DFT results

We ran a mean-field microkinetic model on RPBE//rev-vdW-DF2 (worse than guessing on published processes) on thermal ALD of PtSi on Si-terminated PtSi(011) (axes b < a < c) from Pt(MeCp)(CH3)3, then SiH3N(CH3)2 (doses: 10 Pa for 2 s then 100 Pa for 10 s, with 5 s purges) (remark: this model missed its lab check; growth from the precursor alone may be false; the model has no sink for the precursor's carbon, so any that stays limits growth; saturation is unsure, as dense layers rebuild the surface; no growth of PtSi; that may be false, as this functional puts deposition too far uphill) and found that its net Pt loading per cycle at T = 400 °C is 0.00 atoms/nm² and its net Si loading per cycle at T = 400 °C is 0.00 atoms/nm².